Calculated properties

Compound & Space group & System & Theory & Result \\
\hline
InAlRuO6 & P-31c & - & r2SCAN meta-GGA & one-dimensional rms displacement of In atoms at 0 K 0.033 angstrom; one-dimensional rms displacement of Al atoms at 0 K 0.045 angstrom; one-dimensional rms displacement of Ru atoms at 0 K 0.030 angstrom; one-dimensional rms displacement of O atoms at 0 K 0.053 angstrom \\
VCoGe & F$\bar{4}$3m, No. 216 & - & r2SCAN meta-GGA & powder d$_{eff}$ 120 pm/V; maximum second-order NLO coefficient d for co-polarized fundamental and SH waves 164 pm/V; refractive index 4.994; Miller coefficient 0.009 pm/V \\
niobium oxyphosphate & P4/n, No. 85 & - & r2SCAN meta-GGA & average electronic contribution to the dielectric constant 3.80; average total dielectric constant (electronic + ionic) 10.9; average polar optical phonon (POP) energy 94 meV; average phonon energy ⟨ħω⟩ 61 meV \\
β-mercury tetraborate & - & at 300 K & r2SCAN meta-GGA & third-order anharmonic force in classically sampled thermal configurations as a percent of the harmonic force 10; four-phonon scattering as a percentage of all scattering of heat-carrying phonons 10; 100 × κ$_{C}$/(κ$_{P}$ + κ$_{C}$) 6 \\
La$_{2}$AgP$_{2}$O & C2/m, No. 12 & hole-type charge carriers & HSE06 with spin–orbit coupling & S at carrier concentration 1e+18 cm⁻³ and T = 300 K 474 uV/K; S at carrier concentration 1e+19 cm⁻³ and T = 300 K 277 uV/K; S at carrier concentration 1e+20 cm⁻³ and T = 300 K 102 uV/K; S at carrier concentration 1e+21 cm⁻³ and T = 300 K 24 uV/K \\
Ba$_{4}$Bi$_{3}$O$_{10}$ & I4/mmm, No. 139 & - & r2SCAN meta-GGA & formation energy per atom -2.08 eV/atom \\
beta-tin tetraborate & - & hole-type charge carriers & r²SCAN with spin–orbit coupling & (PF/τ)_max (300 K) 5.7 ×10¹⁰ W/(m K² s); (PF/τ)_max (600 K) 19 ×10¹⁰ W/(m K² s); (PF/τ)_max (900 K) 32 ×10¹⁰ W/(m K² s) \\
CdSbS$_{2}$Br & C2/m, No. 12 & hole-type charge carriers & r²SCAN with spin–orbit coupling & S at carrier concentration 1e+18 cm⁻³ and T = 900 K 754 uV/K; S at carrier concentration 1e+19 cm⁻³ and T = 900 K 556 uV/K; S at carrier concentration 1e+20 cm⁻³ and T = 900 K 358 uV/K; S at carrier concentration 1e+21 cm⁻³ and T = 900 K 168 uV/K \\
HfPtSi & Pnma, No. 62 & - & HSE06 with spin–orbit coupling & Seebeck coefficient at zero doping and 300 K with 1/τ(E) ∝ DOS(E) -24 uV/K; Seebeck coefficient at zero doping and 600 K with 1/τ(E) ∝ DOS(E) -41 uV/K; Seebeck coefficient at zero doping and 900 K with 1/τ(E) ∝ DOS(E) -46 uV/K \\
Pt2S3 & R-3m & - & r²SCAN+rVV10 & one-dimensional rms displacement of Pt atoms at 0 K 0.028 angstrom; one-dimensional rms displacement of S atoms at 0 K 0.045 angstrom \\
CsMgPO4·6H2O & P63mc & - & r²SCAN+rVV10 and r²SCAN & band center of the strongest IR absorption 3114 cm-1; integrated intensity of the strongest infrared absorption band 9872 km/mol; total IR intensity 33934 km/mol; frequency of the highest polar LO mode 3355 cm-1 \\
BaNb$_{2}$N$_{4}$ & Cc, No. 9 & - & r2SCAN meta-GGA & effective LO phonon energy ħω_LO 60 meV \\